Computed values

Task: estimate the DFT-r2SCAN result for Li₅AmO₅ (space group C2/m, #12).
Answer: volume 10.8 Å³/atom

Q: What does DFT-r2SCAN give for La₆NiAl₂ (space group P-62m, #189)?
A: The hyperbolic bandwidth is 0.00 eV and the average imaginary part of the interband relative permittivity (800–2500 nm) is 62.